When tetragonal LaAc$_{4}$N$_{5}$ (I4) is calculated with r²SCAN, the per-atom electron population of the occupied Ac(5f) states is 0.4, the VBM-referenced center of mass of the occupied Ac 5f partial DOS is -2.36 eV, the per-atom electron population of the occupied N(2p) states is 3.9 and the VBM-referenced center of mass of the occupied N 2p partial DOS is -1.60 eV.
We ran r2SCAN+rVV10 on tetragonal Ba$_{2}$NpS$_{6}$ (P4$_{2}$/nmc) and found that its per-atom electron population of the occupied Ba(5p) states is 6.0, its VBM-referenced center of mass of the occupied Ba 5p partial DOS is -12.57 eV, its per-atom electron population of the occupied Np(6d) states is 2.5, its per-atom electron population of the occupied Np(5f) states is 4.0, its VBM-referenced center of mass of the occupied Np 5f partial DOS is -0.91 eV and its per-atom electron population of the occupied S(3p) states is 4.7.